Q: What does DFT (PBEsol) give for a Zr atom occupying a Sc lattice site (Zr_Sc) (site 2 of 3) in Sc6GaN7 (Immm) (8.33% Zr)?
A: The a-axis lattice constant is 3.146 angstrom, the unit cell dimension b is 4.467 angstrom, the lattice parameter c is 21.93 angstrom, the ⟨dNN⟩ (dopant site, 6-fold coordination) is 2.221 angstrom and the relative variation of the volume per atom is 0.350 %.

Q: What does DFT (PBEsol) give for a Sn atom occupying a Ge lattice site (Sn_Ge) (next to 1 Ge, 4 Si and 5 W) in WGeSi (Amm2) (12.5% Sn)?
A: The a-axis lattice constant is 3.270 angstrom, the unit cell dimension b is 6.561 angstrom, the lattice parameter c is 16.12 angstrom, the ⟨dNN⟩ (dopant site, 10-fold coordination) is 2.736 angstrom and the relative variation of the volume per atom is 1.959 %.

Task: estimate the DFT (PBE) result for TiTaN (Cmmm).
Answer: a-axis lattice constant 7.009 angstrom, unit cell dimension b 7.248 angstrom, lattice parameter c 3.073 angstrom, ρ 10.33 g/cm³, average nearest-neighbor distance 2.083 angstrom and shortest interatomic distance 2.074 angstrom

Q: What does DFT (PBEsol) give for ZrTiGe2Si2 (F222)?
A: The a-axis lattice constant is 5.018 angstrom, the unit cell dimension b is 8.577 angstrom, the lattice parameter c is 8.830 angstrom, the ρ is 5.951 g/cm³, the average nearest-neighbor distance is 2.627 angstrom and the shortest interatomic distance is 2.615 angstrom.